Simulation summary

rev-vdW-DF2 gives the hydrogen transfer step MeC(NiPr)2* + CH3CH2OH* → MeC(NiPr)(NHiPr)* + CH3CH2O* on Co(0001) (HiPr-amd: N,N'-diisopropylacetamidine, iPr-amd: N,N'-diisopropylacetamidinate) (remark: this method missed its lab check) a ΔE‡ from the separately adsorbed reactants of 0.19 eV. rev-vdW-DF2 predicts that the reaction MoCl* + H* → Mo* + HCl* on Mo(111) (remark: this method missed its lab check; freeing the products takes more than this barrier; the saddle is mainly another motion than the bond's breaking; a reactant or product has no intact minimum) has a ΔE‡ from the separately adsorbed reactants of 2.54 eV. rev-vdW-DF2 predicts that the reaction Al(N(CH3)2)* + H* → Al* + HN(CH3)2* on Al-terminated γ-TiAl(110) (remark: this method missed its lab check) has a ΔE‡ from the separately adsorbed reactants of 1.66 eV. RPBE//rev-vdW-DF2 predicts that the reaction Rh(MeCp)(chd)* + O* → Rh(MeCp)* + cyclo[CH(O)CHCH2CH2CHCH]* on Rh(211) (chd: 1,3-cyclohexadiene) (remark: the barrier may be too low, as DFT didn't follow the whole path; a lower minimum lies just before the saddle; DFT didn't follow the whole path) has a ΔE‡ from the separately adsorbed reactants of 1.68 eV. rev-vdW-DF2 gives the reaction MoO(OH)Cl2* + H* → MoOCl2* + H2O* on Si-terminated Mo3Si(110) (remark: this method missed its lab check; a lower path, on which other bonds change too, may exist; only an estimate, as no saddle converged) a ΔE‡ from the separately adsorbed reactants of 1.70 eV. RPBE//rev-vdW-DF2 predicts that CCHCCHCH(C)O* + O* → CCHCCCH(C)O* + OH* on Ru(10-15) has a ΔE‡ from the separately adsorbed reactants of 1.87 eV. r²SCAN+rVV10//rev-vdW-DF2 predicts that the reaction CH3N(C)CH2C* + O* → CH3N(C)CHC* + OH* on Ni(111) (remark: the same calculation in rev-vdW-DF2 missed its lab check) has a ΔE‡ from the separately adsorbed reactants of 0.94 eV. optB88-vdW//rev-vdW-DF2 gives Al(CH3)* + H* → Al* + CH4* on the Cu(111) surface (remark: the same calculation in rev-vdW-DF2 missed its lab check) a ΔE‡ from the separately adsorbed reactants of 1.82 eV. optB88-vdW//rev-vdW-DF2 gives the reaction Ir(acac)(CO)2* + O* → Ir(acac)(CO)* + CO2* on Ir(111) precovered with 5.0 O per nm² (1.61 nm² cell, acac: acetylacetonate) (remark: the same calculation in rev-vdW-DF2 missed its lab check on clean surfaces' barriers; the barrier may be too high, as the path starts above the reactants' lowest state; the barrier may be too low, as DFT didn't follow the whole path; DFT didn't follow the whole path) a ΔE‡ from the separately adsorbed reactants of 1.78 eV. optB88-vdW//rev-vdW-DF2 gives the reaction Mo(NH)(OH)* + H* → Mo(NH)* + H2O* on Mo/N-terminated β-Mo2N(001) (remark: the same calculation in rev-vdW-DF2 missed its lab check; probably too high; only an estimate, as no saddle converged) a ΔE‡ from the separately adsorbed reactants of 2.73 eV. RPBE//rev-vdW-DF2 gives NH* + O* → OH* + N* on an Al/Ni-terminated NiAl(110) slab a ΔE‡ from the separately adsorbed reactants of 1.62 eV. rev-vdW-DF2 predicts that the surface reaction AlH3F(ads) + WOF3(ads) → WHOF3(ads) + AlH2F(ads) on W(110) (remark: this method missed its lab check; the saddle is only one stage's, and another may be higher; DFT didn't follow the whole path) has a ΔE‡ from the separately adsorbed reactants of 1.31 eV. RPBE//rev-vdW-DF2 gives the reaction Ni(acac)* + H* → Ni* + Hacac* on Ni/Si-terminated NiSi(111) (Hacac: acetylacetone (enol), acac: acetylacetonate) (remark: the barrier may be far too high, as the path may not begin at the reactant's lowest pose) a ΔE‡ from the separately adsorbed reactants of 1.37 eV. optB88-vdW//rev-vdW-DF2 predicts that the reaction Hf(N(CH3)2)(NH2)* + H* → Hf(NH2)* + HN(CH3)2* on Hf/N-terminated HfN(100) (remark: the same calculation in rev-vdW-DF2 missed its lab check; the program warned about an electronic state; the saddle is only one stage's, and another may be higher; DFT didn't follow the whole path) has a ΔE‡ from the separately adsorbed reactants of 2.72 eV. RPBE//rev-vdW-DF2 predicts that RhF5* + AlH3F* → RhHF5* + AlH2F* on RhAl(110) (Al/Rh termination) (remark: only an estimate, as no saddle converged; further bonds break past the saddle) has a ΔE‡ from the separately adsorbed reactants of 1.78 eV. RPBE//rev-vdW-DF2 gives the reaction Si2H6* + Cl* → SiH3SiH2* + HCl* on Sc/Si-terminated ScSi(010) (axes c < a < b) (remark: the program warned about an electronic state; a reactant or product has no intact minimum) a ΔE‡ from the separately adsorbed reactants of 2.76 eV.